Simulation summary

Calculations on Hg4S6Si (space group Cc) with DFT (PBEsol) yield a formation energy from the elements of -0.35 eV/atom.

With DFT (PBE), we obtain for CuInNaS3 (space group Imm2) a formation energy from the elements of -0.37 eV/atom.